DFT results

CaGeAs2 (space group I-42d, #122) by PBEsol => energy of formation -0.47 eV/atom
Ca2LaSi6 (space group P6/mmm, #191) by HSE06 (remark: doubtful: it includes the strain energy of another functional's geometry) => energy of formation -0.38 eV/atom
Mg2NbN3 (space group C2/c, #15) by r2SCAN => energy of formation -1.24 eV/atom
ordered Cu3Se0.5S1.5 (space group R3, #146) by PBEsol => energy of formation -0.16 eV/atom